Computed values

## amorphous In-Ga-Zn oxide (In:Ga:Zn = 2:1:2), Zn atom (bonded to 4 O; 3.23 Å from the defect) at an O vacancy (charge +2; the missing O was bonded to 2 In and 1 Zn; nearest metals In at 2.3 Å, Zn at 2.6 Å, Zn at 2.8 Å, In at 2.9 Å and Zn at 3.2 Å)
LAK on r2SCAN geometries results
remark: such values missed their lab check; a learned potential made the glass
electric quadrupole interaction constant C_Q(⁶⁷Zn): -19.8 MHz